DFT results

| Crystal | Space group | Case | Theory | Remark | Equilibrium activation energy Q for diffusion via Nb vacancies in the Nb-rich limit, measured from its lowest-energy site [eV] | Q (V_Nb mechanism, equilibrium, N-rich, from the most stable site) [eV] |
|---|---|---|---|---|---|---|
| Nb₂N | P3̄1m | Na solute, rich limits from the elemental reference phases or the onset of spontaneous vacancy formation, neglecting secondary compound phases | PBEsol on r2SCAN geometries | the same calculation in r2SCAN missed its lab check | 6.49 | 4.88 |